DFT results

Compound & Theory & Bulk modulus [GPa] \\
\hline
monoclinic FeAsO₄ & r2SCAN+U & 82 \\